Calculated properties

Ni (Fm-3m) by DFT-r2SCAN => elastic constant C12 173.7 GPa, elastic constant C44 147.8 GPa, largest on-site spin moment 0.797 μ_B, Poisson's ratio from the Hill-averaged bulk and shear moduli 0.287, longitudinal sound velocity vl (polycrystalline) 6.282 km/s, speed of sound (shear waves, polycrystal) 3.433 km/s [experiment: C12 150 GPa (rounded values), C44 125 GPa (cubic, single crystal, 298 K), ordered moment 0.6 μB (fcc, for Ni, 0 K, neutron diffraction), Poisson's ratio 0.3 (fcc), longitudinal speed of sound 5700 m/s (293 K), transverse speed of sound 2929 m/s, or 2.929 km/s (293 K, unmagnetized, soft)]